Q: What does SevenNet-0 (machine-learned potential) give for Sr$_3$BPO$_3$ in P6$_3$/mmc (on the lattice of Ba3BPO3)?
A: The elastic constant C$_{44}$ is 12.86 GPa, the polycrystalline Poisson's ratio ν (Hill average) is 0.284, the speed of sound (longitudinal, polycrystalline) is 3.982 km s⁻¹, the polycrystalline shear wave velocity is 2.188 km s⁻¹ and the Debye temperature (elastic) is 255.1 K.

Task: estimate the GFN1-xTB (tight binding) result for Ga$_2$AlP$_2$As in P3m1.
Answer: elastic constant C$_{44}$ 30.82 GPa

Q: What does vdW-DF-cx give for rock-salt VC in Fm-3m?
A: The elastic constant C$_{44}$ is 193.5 GPa, the polycrystalline Poisson's ratio ν (Hill average) is 0.218, the speed of sound (longitudinal, polycrystalline) is 10.26 km s⁻¹, the polycrystalline shear wave velocity is 6.160 km s⁻¹ and the Debye temperature (elastic) is 981.0 K.
In the lab, VC (Fm-3m) shows a Poisson's ratio of 0.22 (cubic).

Q: What does PET-MAD-S 1.6 (machine-learned potential) give for Mg5Se2Te3 in R-3m?
A: The elastic constant C$_{44}$ is 36.06 GPa, the polycrystalline Poisson's ratio ν (Hill average) is 0.226, the speed of sound (longitudinal, polycrystalline) is 4.678 km s⁻¹, the polycrystalline shear wave velocity is 2.785 km s⁻¹ and the Debye temperature (elastic) is 318.6 K.

Q: What does MACE-MPA-0 (machine-learned potential) give for Nb$_3$CP$_2$ in P-3m1?
A: The elastic constant C$_{44}$ is 78.46 GPa, the polycrystalline Poisson's ratio ν (Hill average) is 0.309, the speed of sound (longitudinal, polycrystalline) is 6.150 km s⁻¹, the polycrystalline shear wave velocity is 3.233 km s⁻¹ and the Debye temperature (elastic) is 440.2 K.

Task: estimate the PET-OMat-S (machine-learned potential) result for Sr$_2$Pt$_5$Cd$_5$ in P-6m2.
Answer: elastic constant C$_{44}$ 26.44 GPa

Task: estimate the PET-OMat-S (machine-learned potential) result for PtNi$_2$Cu in P-6m2.
Answer: elastic constant C$_{44}$ 53.18 GPa, polycrystalline Poisson's ratio ν (Hill average) 0.333, speed of sound (longitudinal, polycrystalline) 4.832 km s⁻¹, polycrystalline shear wave velocity 2.417 km s⁻¹ and Debye temperature (elastic) 347.4 K

Q: What does MACE-MPA-0 (machine-learned potential) give for Gd$_2$MnCoPb$_2$ in P-4m2?
A: The elastic constant C$_{44}$ is 9.06 GPa.

Task: estimate the DFT (PBE) result for WO3 in P4/nmm.
Answer: elastic constant C$_{44}$ 56.74 GPa, polycrystalline Poisson's ratio ν (Hill average) 0.256, speed of sound (longitudinal, polycrystalline) 6.421 km s⁻¹, polycrystalline shear wave velocity 3.679 km s⁻¹ and Debye temperature (elastic) 500.9 K
As measured, WO3 (phase not stated) has a Debye temperature of 380 K (1 to 55 K, calorimetric, heat capacity).

Q: What does r2SCAN meta-GGA give for Pt?
A: The elastic constant C$_{44}$ is 66.63 GPa.
Experiment gives Pt (Fm-3m) a C44 of 76 GPa (fcc).

Task: estimate the PET-OMat-S (machine-learned potential) result for Hf$_4$AlGeC$_2$ in P-6m2.
Answer: elastic constant C$_{44}$ 104.7 GPa

Task: estimate the r2SCAN meta-GGA result for YGaP$_2$ in P-4m2.
Answer: elastic constant C$_{44}$ -6.63 GPa